HSEsol predicts that a (110) slab of W4VTa3 (P4/mmm, no. 123) (11.2 Å thick film) has a WF of 5.0 eV.
HSE gives the (100) surface of Cs2PdTe2 (Immm) (6.1 Å film) (remark: doubtful) a WF of 2.7 eV.
r²SCAN+SOC gives a (10-10) slab of hR24-tungsten triboride (6.0 Å thick film) a WF of 5.4 eV.
SG4 gives a (100) film of SrPd4Si4 (about 8 Å thick (on the ordered crystal's own axes), with Ni for the outermost Pd) a WF of 4.1 eV.
HSE predicts that a (100) slab of Al2Ag2La (P4/nmm, no. 129) (13.2 Å thick film) has a WF of 3.8 eV.
HSE gives a (11-20) slab of CrTaB4 (P6/mmm, no. 191) (9.2 Å thick film) (remark: doubtful) a WF of 5.2 eV.
r²SCAN+SOC predicts that a (110) slab of SnPd5 (Cmme, no. 67) (6.8 Å thick film) has a WF of 5.0 eV.
HSE predicts that a (110) slab of MoW2Ge3Si3 (I4mm, no. 107) (4.6 Å thick film) has a WF of 4.6 eV.
HSE12s gives a (100) slab of RuNb7 (I4/mmm, no. 139) (4.6 Å thick film) a WF of 4.4 eV.
HSE gives the (100) surface of HfPt8 (I4/mmm) (12.6 Å film) a WF of 5.2 eV.
r²SCAN gives a (110) slab of Au2Zr3Hf (P4mm, no. 99) (6.9 Å thick film) a WF of 3.8 eV.
HSE predicts that neutral antisite tantalum on the hafnium sublattice in a sheet of TaZrHfSe6 (simulation box of 36 atoms) has a WF of 5.1 eV.
r²SCAN+SOC gives a (10-10) slab of Rh3Y2Mg (P-3m1, no. 164) (12.1 Å thick film) a WF of 3.5 eV.
HSE03 gives the (010) surface of PdNiSn4 (P21/c) (7.0 Å film) (remark: doubtful: the cells may differ in a second way, such as a distortion that only some of them made, so their differences needn't come from the stated change) a WF of 4.2 eV.
r²SCAN predicts that a (10-10) slab of Ni6Ge2Si (P-62m, no. 189) (16.7 Å thick film) has a WF of 4.9 eV.
GAM predicts that an atomically thin sheet of NiTeS (remark: doubtful) has a WF of 4.3 eV.